DFT results

rSCAN run on orthorhombic ordered NbAs0.5P0.5 (space group Imm2, No. 44), [010]–[100] shear strain: +4.5% (remark: doubtful) finished: D(E) averaged from about 0.2 eV below to about 0.2 eV above EF = 0.155 states/eV per atom, average electron speed at the Fermi level = 3.203 10⁵ m/s